Computed values

Within HSE06 on r2SCAN geometries, an O atom (bonded to 2 In and 1 Zn; 2.74 Å from the defect) at interstitial H (charge -1; as a hydroxyl; nearest metals Ga at 2.4 Å, In at 2.6 Å, In at 2.8 Å, Ga at 2.8 Å and In at 2.8 Å) in low-density a-InGaZnO$_{4}$ model with ρ = 5.53 g·cm⁻³ (remark: such values missed their lab check; a learned potential made the glass; the structure isn't a minimum in HSE06; metals trap two of the electrons, and in HSE06 such forms are almost never as stable as charge +1; includes a lasting rearrangement of the glass) is found to have a C_Q(¹⁷O) of 4.66 MHz.